{"formula": "MgAl₂GeN₄", "sg": "I4̄2m, tetragonal", "xc": "HSE06", "formation energy per atom [eV per atom]": -1.0}
{"formula": "Ti₁₅WO₃₂", "sg": "P4̄m2, tetragonal", "xc": "r²SCANh", "formation energy per atom [eV per atom]": -3.3}
{"formula": "Y₃InTe₂", "sg": "Immm, orthorhombic", "xc": "r²SCAN+rVV10", "formation energy per atom [eV per atom]": -1.3}
{"formula": "Zr₃GeO", "sg": "Cmcm, orthorhombic", "xc": "r²SCAN", "formation energy per atom [eV per atom]": -1.6}
{"formula": "spinel ZnGa₂O₄", "xc": "GGA-PBEsol", "formation energy per atom [eV per atom]": -1.9}
{"formula": "Sc₂Zr₃N₄", "sg": "P3̄m1, trigonal", "xc": "revTPSS", "formation energy per atom [eV per atom]": -1.8}
{"formula": "Ca₃Y", "sg": "P4/nmm, tetragonal", "xc": "r²SCAN+rVV10", "formation energy per atom [eV per atom]": 0.0}
{"formula": "Mn₆Co₅Ga", "sg": "P3m1, trigonal", "xc": "r²SCAN", "formation energy per atom [eV per atom]": -0.2}